Formula  Symmetry  Case  Theory  Remark  Result
lone Pd ad-atom directly on GaN(10-10), with no layer in between  -  -  rev-vdW-DF2  the same calculation in r2SCAN+rVV10 missed its lab check on metal adatoms  adsorption energy from the free atom (negative if bound) -2.710 eV
ScAl3  Pm-3m, #221  substrate-free layer, 0.61 nm thick, parallel to the (100) plane, 3 atomic layers thick, Al-terminated top and bottom, top side covered with 6 ordered H adatoms per nm², current in the [011] direction at 300 K  RPBE on rescaled r2SCAN geometries  not checked against measurements  ballistic conductance per width (Fermi level shifted by -0.2 eV) 5.71 G₀/nm; ballistic conductance per width (Fermi level shifted by -0.1 eV) 5.53 G₀/nm; ballistic conductance per width (Fermi level shifted by +0.1 eV) 5.20 G₀/nm; ballistic conductance per width (Fermi level shifted by +0.2 eV) 4.62 G₀/nm